Computed values

Task: estimate the r²SCAN result for Si diffusion along the coincidence interface of Rh(111) with bcc Ta(110) (commensurate 6:5 supercell, rotated 19.5°, with Ta strained -0.4%/-2.4%) (remark: this method missed its lab check; an idealized interface; metastable, as the host can rebuild around the defect; may depend on the cell's width).
Answer: Si–V pair migration energy along [$\bar{1}$01] (Rh sites) 0.98 eV and Si–V pair migration energy along [1$\bar{2}$1] (Rh sites) 0.98 eV